Calculated properties

- orthorhombic Sn7GeO16(110) slab (space group Immm, no. 71), terminated by 4 O over Sn3Ge, from the bulk band edges: r²SCAN electron affinity 6.5 eV
- Ni2.25Ag0.75Pt (space group Pm-3m), random alloy: r²SCAN mean sizes of spin moments in atomic spheres (Ni) 0.92 μB, mean sizes of spin moments in atomic spheres (Pt) 0.27 μB
- orthorhombic Ta2NbO7F(110) slab (space group Cmmm, no. 65), terminated by half a layer of F over O: r²SCAN surface energy 0.8 J/m2
- monoclinic Ge2SiS4 (space group P2_1/c, no. 14), S(i): r²SCAN+rVV10 with HSE06 band edges (remark: further charges may be stable) emission width at 300 K (electron capture at charge +2) 0.67 eV
- post-titanite CaGe2O5, H(i), defect formation energy minimized over growth conditions: r²SCAN with HSE06 band edges formation energy with Fermi level in mid gap 0.49 eV
- MgCd2ZnSe4 (space group I-4), (001) surface, ending in Mg (out of MgCd) over 2 Se, from the bulk band edges: HSE electron affinity 5.3 eV
- monoclinic AgAl(SO4)2(001) slab (space group C2/m, no. 12), terminated by half a layer of Ag over O, from the bulk band edges: r²SCAN ionization energy 5.8 eV
- cubic Ta3Al2C (tantalum aluminum carbide) (space group P4_132, no. 213), single silicon impurity atom: r²SCAN (remark: it replaces Al) heat of solution at saturation 1.41 eV, change of volume -2.7 Å³ per solute atom
- trigonal Zr5Te6 (zirconium telluride) (space group P-3m1, no. 164), (11-20) surface plane, terminated by Zr2Te4 (out of Zr3Te6) over Zr and, on the other side, terminated by ZrTe2 (out of Zr3Te6) over Zr: r²SCAN+rVV10 mean surface energy 1.02 J/m², mean tensile surface stress averaged over directions 0.6 N/m
- tetragonal AgIn3P2Te2 (space group P-4m2, no. 115), Te(P): HSE transition level above valence band (+1/0) 0.72 eV, transition level below conduction band (+1/0) 0.00 eV
- chalcopyrite MgSiP2, V(P): r²SCAN with HSE06 band edges unpaired electrons (charge +3) 0.00, unpaired electrons (charge +2) 1, unpaired electrons (charge +1) 0.00, unpaired electrons (charge 0) 1, unpaired electrons (charge -1) 0.00
- orthorhombic BaGe2O5 (space group Cmce, no. 64), Co(Ge), Wyckoff position 8f (0, 0.17, 0.82): r²SCAN with HSE06 band edges emission width at 300 K (hole capture at charge -1) 0.54 eV